First-principles data

When orthorhombic Ca1 In6 Mg5 [Immm, No. 71] is calculated with r2SCAN, the EFG tensor eigenvalue V_zz for Ca is 0.39 ×10²¹ V/m², the electric field gradient asymmetry η at the calcium nucleus is 0.61, the magnitude of C_Q(Ca) is 0.385 MHz and the highest nuclear quadrupole resonance frequency of calcium is 0.079 MHz.
We ran r²SCAN+U shifted to the HSE06 gap on triclinic Cr1 F2 O8 P2 V1 [P-1, No. 2] and found that its calculated onset–gap separation (E_onset − E_gap) is 0.10 eV, its photon energy at which the direct absorption coefficient reaches 10 μm⁻¹ is 1.88 eV, its α at 589 nm (direct transitions only) is 12 per μm and its ideal solar cell efficiency for a 0.5 μm thick absorber with direct absorption only is 25.2 %.
When monoclinic Ca2 Np1 Te6 Tl3 [C2/m, No. 12] is calculated with r²SCAN+rVV10, the N(E_F) with SOC is 0.48 per eV per atom.
We ran r2SCAN on hexagonal B2 La1 Mg1 Ni8 [P6/mmm, No. 191] and found that its EFG tensor eigenvalue V_zz for La is 1.32 ×10²¹ V/m², its electric field gradient asymmetry η at the lanthanum nucleus is 0.00, its magnitude of C_Q(La) is 6.57 MHz, its highest nuclear quadrupole resonance frequency of lanthanum is 1.41 MHz, its EFG tensor eigenvalue V_zz for Mg is 0.49 ×10²¹ V/m² and its electric field gradient asymmetry η at the magnesium nucleus is 0.00.
We ran r2SCAN on tetragonal Ag1 Ca5 Pt2 [I4/mcm, No. 140] and found that its Fermi-level DOS projected onto Ca 3d orbitals (per eV per Ca atom) is 0.46, its Fermi-level DOS projected onto Pt 5d orbitals (per eV per Pt atom) is 0.12 and its Fermi-level DOS projected onto Ag 4d orbitals (per eV per Ag atom) is 0.026.
We ran r²SCAN+rVV10 on monoclinic C5H6CoO4 [P2/c, No. 13] and found that its B/G ratio is 2.02, its longitudinal speed of sound is 3.79 km/s, its speed of sound (transverse waves) is 2.07 km/s, its average sound velocity is 2.31 km/s, its Debye characteristic temperature is 329 K and its minimum lattice contribution to the thermal conductivity is 1.0 W/(m K).
We ran r2SCAN on monoclinic Se1 Zr2 [C2/m, No. 12] and found that its real part of the dielectric constant at a wavelength of 633 nm is -0.08 and its imaginary part of the relative permittivity at 633 nm is 16.
When Pd9Zn2Bi [P4/mmm] is calculated with r2SCAN, the incompressibility is 159 GPa.
We ran r2SCAN on orthorhombic Ag2 In1 La2 [Cmmm, No. 65] and found that its bandwidth of hyperbolic dispersion is 0.00 eV and its interband ε_2 averaged over 800–2500 nm is 39.
We ran r2SCAN on cubic In7 Sr11 [Fm-3m, No. 225] and found that its ΔH_f is -0.5 eV per atom.
When monoclinic P5 Pu1 [P2_1/m, No. 11] is calculated with r2SCAN, the first-neighbor distance r(P–P) is 2.20 angstrom and the shortest Pu–P distance is 2.83 angstrom.
When tetragonal Rh4 Sn1 Ti1 Zn2 [P4/mmm, No. 123] is calculated with r2SCAN, the volume-specific absorption cross-section σ_abs/V of a small sphere in H₂O (400–700 nm) is 9.4 μm²/μm³ and the volume-specific absorption cross-section σ_abs/V of a small sphere in H₂O (700–1350 nm) is 4.3 μm²/μm³.
We ran r2SCAN on orthorhombic Al3 Hf2 Ir2 Ni1 Sc1 [Amm2, No. 38] and found that its per-atom electron population of the occupied Ir(5d) states is 8.0, its occupied Ir 5d band center relative to the Fermi level is -3.20 eV, its per-atom electron population of the occupied Al(3p) states is 2.4 and its occupied Al 3p band center relative to the Fermi level is -3.18 eV.
When monoclinic Cu2 Ge1 S4 Sr1 [C2, No. 5] is calculated with HSE06, the calculated band gap E_g is 2.1 eV. When Cu2 Ge1 S4 Sr1 (trigonal) is measured, the band gap is 2.8 eV.
We ran r2SCAN on orthorhombic Hf5 Ir6 Sc1 [Immm, No. 71] and found that its calculated electronic band gap E_g with SOC included is 0.00 eV.
We ran r2SCAN on Hf5Fe3 [P4/mmm] and found that its bare plasma frequency ω_pl is 3.23 eV, its rms electron group velocity at E_F is 3.35 ×10⁵ m/s, its resistivity–mean free path product (ρλ) is 18.6 ×10⁻¹⁶ Ω m², its ω_p,min is 2.48 eV, its highest plasma frequency ω_p in any direction is 3.55 eV and its electrical resistivity times electron mean free path (ρ·λ) for transport along the best axis is 15.7 ×10⁻¹⁶ Ω m².